Computed values

NaAg3In4S8 (R-3m), (12-32) surface by DFT (r2SCAN) → surface energy σ 0.46 J m⁻²
triclinic K₃As₄OBr₂Cl₄F₇ (111) (P1) by DFT (r2SCAN) (remark: may be polar) → surface energy σ 0.16 J m⁻²
V2SiO5 (P-1), (101) surface by DFT (r2SCAN) → surface energy σ 1.34 J m⁻²
monoclinic V₃W₆Mo₂ (401) (C2/m) by DFT (r2SCAN) → surface energy σ 3.66 J m⁻²
hexagonal NiMoN₂ (101̄0) (P6₃/mmc) by DFT (r2SCAN) → surface energy σ 2.70 J m⁻²
tetragonal LaLuTi₂O₅S₂ (001) (I4mm) by DFT (r2SCAN) → surface energy σ 0.31 J m⁻²
orthorhombic BeGa₄S₇ (110) (Imm2) by DFT (r2SCAN) → surface energy σ 0.59 J m⁻²
Sr2Mn2BiSbH2 (P4mm), (101) surface by DFT (r2SCAN) → surface energy σ 0.68 J m⁻²